Within GGA-PBEsol, chalcopyrite ZnSiAs2 in I-42d (temperature: 300, grain: 20) is found to have a largest eigenvalue of the κ$_{l}$ tensor at 300 K (Peierls–Boltzmann equation, DFT-PBEsol) of 20.04 W/mK, a PBEsol-BTE mean phonon thermal conductivity at 300 K neglecting phonon-isotope scattering of 19.80 W/mK, a τ$_{4ph}$⁻¹/τ$_{tot}$⁻¹ of heat-carrying modes (300 K, BTE, PBEsol) of 13.0 %, a mean free path at which the normalised cumulative κ$_{ph}$ reaches 0.5 at 300 K in PBEsol BTE calculations of 277.1 nm, a κ$_{lat}$ (a axis, 300 K, PBEsol BTE) of 20.04 W/mK and a PBEsol phonon thermal conductivity in the b direction at 300 K from Boltzmann transport theory of 20.04 W/mK. In experiments on ZnSiAs2 (I-42d), the thermal conductivity is 0.14 W/(cm K), or 14 W/(m K) (300 K).
CaBi2Se4 in Pm was studied in r²SCAN, where its compression modulus equals 25 GPa.
Within r²SCAN, tetragonal AgGaTe$_{2}$ in I$\bar{4}$2d, #122 is found to have a λ (r2SCAN, 0.1 holes/atom) of 0.32, a logarithmic average frequency of the Eliashberg function α²F(ω) from r2SCAN with 0.1 doped holes per atom of 7.4 meV, a superconducting critical temperature T$_{c}$ at a hole doping of 0.1 per atom (anisotropic theory, r2SCAN) of 0.0 K and a superconducting T$_{c}$ at 0.1 holes/atom (r2SCAN) of 0.0 K.
the monoclinic Ca$_{2}$Ge$_{2}$As$_{3}$P (2 1 0) surface in C2, #5 was studied in r²SCAN, where its surface energy per unit area equals 0.55 J m⁻².
monoclinic LiGd$_{2}$RuO$_{6}$ in P2$_{1}$/c, #14 was studied in r²SCAN, where its ρ equals 7.47 g cm⁻³, its formation energy ΔE$_{cp}$ relative to the most competing phases equals -19 meV atom⁻¹ and its cohesive energy per atom equals 5.97 eV/atom.
Within r²SCAN, rhombohedral Ir$_{3}$Te$_{8}$ in R$\bar{3}$, #148 is found to have a compression modulus of 75 GPa.
Within r²SCAN, scheelite-type NdAsO$_{4}$ is found to have a r2SCAN-BTE phonon thermal conductivity at 300 K, maximised over all directions of 9.41 W/mK.
orthorhombic Sc$_{2}$Ge$_{3}$ in Immm, #71 was studied in r²SCAN, where its V/N equals 18.9 Å3/atom.
orthorhombic CdTi$_{2}$O$_{5}$ in Cmcm, #63 was studied in HSE, where its magnetic moment per atom equals 0.00 μB/atom.
Within r²SCAN, rhombohedral LuCuO$_{2}$ in R$\bar{3}$m, #166 is found to have a formation energy from the elements of -2.57 eV/atom.
Within G₀W₀@r2SCAN (with r2SCAN's spin-orbit coupling added), trigonal Sr$_{3}$Ga$_{3}$TaSi$_{2}$O$_{14}$ in P321, #150 is found to have a calculated E$_{g}$^dir (G0W0+SOC) of 6.74 eV and a calculated offset of the smallest direct gap above the band gap in G0W0 with SOC of 0.06 eV.
Within r2SCAN+U, monoclinic Mg$_{2}$FeNb$_{2}$O$_{8}$ in C2/c, #15 (remark: the magnetic order is undecided) is found to have a magnetic moment per atom of 0.31 μB/atom.
tetragonal CaCu$_{6}$Ge$_{2}$ in P4/mmm, #123 was studied in r²SCAN, where its magnetic moment per atom equals 0.00 μB/atom.
The (110) surface of Pr12Ni6Ge in Im-3 (no spin) was studied in r²SCAN (remark: perhaps lowered by a distortion), where its surface energy per unit area equals 0.88 J m⁻².
Within r²SCAN, monoclinic Zr$_{2}$CuGe$_{2}$ in C2/m, #12 is found to have a ρ of 7.55 g cm⁻³, a formation energy ΔE$_{cp}$ relative to the most competing phases of 12 meV atom⁻¹, a cohesive energy per atom of 5.32 eV/atom and a N(E$_{F}$) of 0.44 per eV per atom.
aragonite CaCO$_{3}$ in Pnma, #62 was studied in r²SCAN, where its ρ equals 2.96 g cm⁻³, its formation energy ΔE$_{cp}$ relative to the most competing phases equals -223 meV atom⁻¹ and its cohesive energy per atom equals 6.08 eV/atom. As measured, CaCO3 (Pnma) has a density of 2.93 g/cm³ (aragonite, specific gravity). As measured, CaCO3 (R-3c) has a cohesive energy of 2850 kJ/mol (standard enthalpy of atomization).
CuV2O6 in P-1 was studied in r2SCAN+U, where its modulus of rigidity (G) equals 30 GPa and its Young modulus equals 73 GPa.
rhombohedral PrGeO in R$\bar{3}$m, #166 was studied in r²SCAN, where its modulus of rigidity (G) equals 57 GPa and its Young modulus equals 143 GPa.
Within Boltzmann equation in r2SCAN+U, with Pb's mass set to 51, tetragonal PbVO$_{3}$ (temperature: 300, mass of: Pb, mass: 51.0) (remark: without scattering by spins) is found to have a lattice thermal conductivity along the b axis at 300 K (BTE, r2SCAN+U) with the atomic mass of one element modified of 15.18 W/mK and a κ$_{ph}$ ∥ c (300 K, phonon BTE, r2SCAN+U, mass of one atomic species changed) of 7.04 W/mK.
cubic HfTe$_{3}$O$_{8}$ in Ia$\bar{3}$, #206 was studied in HSE, where its formation energy from the elements equals -1.64 eV/atom.
tetragonal ZnIn$_{2}$GeP$_{4}$ in I$\bar{4}$2m, #121 was studied in r2SCAN+rVV10, where its formation energy from the elements equals -0.29 eV/atom.
orthorhombic V$_{5}$AlC$_{2}$ in Immm, #71 was studied in phonons alone in r2SCAN, at 300 K, where its electron MFP at 300 K (r²SCAN, incl. SOC correction if any) equals 5.0 nm and its ρ$_{ph}$(300 K) equals 34.11 μΩ·cm.
Within r2SCAN+U, the (11-20) surface of NiTiO3 in R3c is found to have an IP of 6.80 eV.
trigonal BaMnTeO$_{6}$ in P312, #149 was studied in r2SCAN+U, where its magnetic moment per atom equals 0.00 μB/atom.